Simulation summary

Within r²SCAN+SOC, a neutral W-on-Mg antisite in Mg2WPd9 in P4/mmm (48-atom cell) is found to have a density of states within about 0.4 eV of the Fermi level of 0.480 states/eV per atom.

Cl replacing O (Cl_O) (3-fold site) in La2PbSnO6 in No. 146 (1 in every 24 substituted) was studied in r2SCAN meta-GGA (remark: doubtful), where its substitution energy equals 2.93 eV.

Within DFT (PBEsol), SrZrPd2 in No. 123 is found to have a bulk modulus of 81 GPa.

A (100)-oriented surface of LuAu3 in No. 59 (4.9-Å-thick slab) was studied in BEEF-vdW, where its density of states within about 0.2 eV of the Fermi level equals 0.330 states/eV per atom.

Within r²SCAN+rVV10, Al replacing Si (Al_Si) in Pd5Si in No. 63 (1 in every 6 substituted) is found to have a substitution energy of -0.40 eV.

Within HSE06 hybrid DFT, a (11-20)-oriented surface of InGa4PSb4 in No. 160 (8.6-Å-thick slab) (remark: doubtful: it includes the strain energy of another functional's geometry) is found to have a surface energy of 0.42 J/m2.

Within r²SCAN+rVV10, the neutral F self-interstitial (F_i) in Fr2CuF6 in No. 225 (relative to the pure elements, supercell of 36 atoms) (remark: doubtful: the cells may differ in a second way, such as a distortion that only some of them made, so their differences needn't come from the stated change) is found to have a formation energy of 0.34 eV.

A (11-20)-oriented surface of MoCrC in No. 156 (4.4-Å-thick slab) was studied in HSE06 hybrid DFT, where its work function equals 3.96 eV.

Within DFT (PBEsol), a neutral Ba vacancy in BaCe2ZnS5 in I4/mcm (36-atom cell) is found to have a net spin moment of the cell of 6 μB and a largest spin moment on one atom of 0.732 μB.

MgRuCo2C in No. 123 was studied in HSE06 hybrid DFT, where its density of states within about 0.4 eV of the Fermi level equals 0.218 states/eV per atom, its spin polarisation near the Fermi level equals 6.35 % and its largest spin moment on one atom equals 1.593 μB.

Within DFT (PBEsol), a (100)-oriented surface of FrAsSe3 in No. 4 (4.9-Å-thick slab) is found to have a surface energy of 0.31 J/m2.

A (100)-oriented surface of SrCaGe in No. 129 (17.1-Å-thick slab) was studied in HSE06 hybrid DFT, where its calculated smallest direct gap equals 0.626 eV.

Within DFT-LDA, Mg replacing Sc (Mg_Sc) (14-fold site) in Sc2Pd in No. 227 (1 in every 16 substituted) (remark: doubtful: it includes the strain energy of another functional's geometry) is found to have a substitution energy of 0.30 eV.

A (101)-oriented surface of Hf2Au3 in No. 129 (10.2-Å-thick slab) was studied in DFT-LDA (remark: doubtful: it includes the strain energy of another functional's geometry), where its surface energy equals 2.38 J/m2.

Within r²SCAN+rVV10, the (11-20) surface of CsYMnBr6 in P312 (10.5 Å film) is found to have a magnetic moment of 0.56 μB/atom.

Within TASK, Mn3ReO6 in No. 14 (remark: not the ground state) is found to have a density of states within about 0.4 eV of the Fermi level of 0.272 states/eV per atom and a spin polarisation near the Fermi level of 37.39 %.